First-principles data

Formula & Symmetry & Theory & Result \\
\hline
ThMg & Pm-3m & r2SCAN & calculated density 7.46 g cm⁻³; E_coh 3.73 eV/atom; density of states at the Fermi level 0.706 per eV per atom \\
NdRhIn₂ & Cmcm & r2SCAN & calculated density 8.77 g cm⁻³; formation energy with respect to competing phases -26 meV atom⁻¹; density of states at the Fermi level 0.55 per eV per atom \\
KNaO & P4/nmm & r2SCAN & calculated density 2.67 g cm⁻³; formation energy with respect to competing phases 2 meV atom⁻¹; E_coh 2.85 eV/atom \\
Zr₂Cu₃Al₁₀ & P4/mmm & r2SCAN & calculated density 4.50 g cm⁻³; formation energy with respect to competing phases 70 meV atom⁻¹; E_coh 4.25 eV/atom; density of states at the Fermi level 0.22 per eV per atom \\